Calculated properties

UCuSn in P63/mmc, +1% biaxial strain in the (0001) plane / AM05 / electronic density of states near the Fermi level (within about 0.2 eV): 1.404 states/eV per atom / spin polarization P close to the Fermi level: 38.38 % / highest spin moment of any atom: 2.331 μ_B
PtZr3Hf3Sb2 in P-62m / vdW-DF-C09 / electronic density of states near the Fermi level (within about 0.2 eV): 0.641 states/eV per atom
PbHgSSe in R-3m / DFT-PBEsol / electronic density of states near the Fermi level (within about 0.2 eV): 0.137 states/eV per atom
NbPt2Se4Te2 in Cm, +1% uniaxial strain along [010] / rev-vdW-DF2 / electronic density of states near the Fermi level (within about 0.2 eV): 0.483 states/eV per atom / strain energy: 0.639 meV per atom / axial stress under uniaxial loading (tensile positive): 0.858 GPa
La6CoSn2 in P-62m, +1.5% biaxial strain in the (0001) plane, other dimensions held / AM05 / electronic density of states near the Fermi level (within about 0.2 eV): 1.419 states/eV per atom
Al6Cu3Ru in P3m1, +2.4% shear strain between [1-100] and [0001] / hybrid DFT (HSE06) / electronic density of states near the Fermi level (within about 0.2 eV): 0.168 states/eV per atom / strain energy: 2.079 meV per atom / shearing stress: 1.815 GPa
CaCuO2 in Cmmm, -3% biaxial strain in the (010) plane / r²SCAN+D3(BJ) / electronic density of states near the Fermi level (within about 0.2 eV): 0.269 states/eV per atom / strain energy: 20.50 meV per atom / average in-plane stress (σxx + σyy)/2 (tensile > 0): -9.986 GPa
distrontium nitride in R-3m / optB88-vdW / electronic density of states near the Fermi level (within about 0.2 eV): 0.327 states/eV per atom / average Fermi velocity: 4.605 10⁵ m/s
dititanium carbide in P-3m1 / DFT-PBEsol / electronic density of states near the Fermi level (within about 0.2 eV): 0.757 states/eV per atom / average Fermi velocity: 2.466 10⁵ m/s
MnCrV4 in P4/mmm, +2.4% biaxial strain in the (100) plane / DFT (LDA) / electronic density of states near the Fermi level (within about 0.2 eV): 0.799 states/eV per atom / strain energy: 18.95 meV per atom / average in-plane stress (σxx + σyy)/2 (tensile > 0): 10.85 GPa
Mo2Lu2C3 in C2/m, -1.5% biaxial strain in the (001) plane / OFR2 / electronic density of states near the Fermi level (within about 0.2 eV): 0.304 states/eV per atom
TiPt2S2Se4 in P3m1, at 0.5 GPa / optB88-vdW / electronic density of states near the Fermi level (within about 0.2 eV): 0.243 states/eV per atom